First-principles data

At the TASK on r2SCAN geometries level, C-doped InAlP2 (P-4m2, 3.12% of In sites substituted, 3.4×10²⁰ cm⁻³) (chemically ordered alloy, neutral supercell dopants, host r2SCAN lattice constants, m site symmetry, SOC neglected) (remark: not checked against measurements; another form is close in energy, and other methods may prefer it) shows a theoretical mean energy of the majority-spin C p level in the gap (above the valence band edge) of 0.45 eV, a theoretical bottom of the majority-spin C p level in the gap (above the valence band edge) of 0.39 eV, a theoretical top of the majority-spin C p level in the gap (above the valence band edge) of 0.48 eV, a filling of the majority-spin C p level in the gap of 100 % and a share on C of the majority-spin C p level in the gap of 33 %.